First-principles data

hybrid DFT (HSE06) run on F-decorated O vacancy near the interface of amorphous HfO2 on amorphous SiO2, in the amorphous HfO2, 5.5 Å away from interface 1 (remark: one site in one model; shallow levels aren't counted) finished: stable charge across the gap of amorphous HfO2 = 1 e